First-principles data

Compound  Space group  Case  Method  Remark  Result
InScSb2Te6  -  2D sheet  PBEsol  doubtful  IP 4.8 eV
monoclinic Al5GaN6  #8  -  PBE  -  unit cell dimension a 11.49 Å; b-axis lattice constant 3.143 Å; c 7.431 Å
monoclinic WSTe  #8  2D sheet, number of layers: 2  PBE+D3(BJ)  doubtful  IP 5.2 eV
tetragonal SnMg2SiN4  #82  (100) facet, 4.7 Å thick film  HSE06@PBE  -  E_vac − E_CBM 3.5 eV
monoclinic PtPd3GeSi3  #6  -  PET-MAD-S 1.6 (machine-learned potential)  -  E_f -0.5 eV atom⁻¹
tetragonal ZrSi5N8  #82  neutral nitrogen vacancy (V_N) (next to 3 Si), 28-atom simulation cell, with respect to the elemental phases  SevenNet-l3i5 (machine-learned potential)  -  ΔE_f 4.8 eV
trigonal V3CN2  #164  (10-10) facet, 7.6 Å thick film  PBE  -  average DOS within approximately ±0.2 eV of the Fermi level 0.666 states/eV per atom
orthorhombic Al4NiCo2Ir  #25  neutral antisite cobalt on the nickel sublattice (Co_Ni), calculated in a cell of 32 atoms  BLYP  -  average DOS within approximately ±0.4 eV of the Fermi level 0.457 states/eV per atom; spin polarisation near the Fermi level 9.38 %; net spin magnetisation per cell 2.417 Bohr magnetons; maximum local spin moment 0.376 Bohr magnetons
La5YO9  P3m1  neutral La vacancy (site 3 of 5), 45-atom cell  PBEsol  -  net spin magnetisation per cell 3 Bohr magnetons; maximum local spin moment 0.301 Bohr magnetons
trigonal WSeTe  #164  -  PBE+D3(BJ)  -  unit cell dimension a 3.382 Å; c 13.25 Å; density 9.878 g/cm3; mean NN distance 2.601 Å; mean interlayer d-spacing 6.625 Å
trigonal Zn4CdMgO6  #156  -  SevenNet-0 (machine-learned potential)  -  E_f -1.6 eV atom⁻¹
orthorhombic CuSrO2  -  (001) facet, 8.0 Å thick film  PBEsol  -  IP 4.0 eV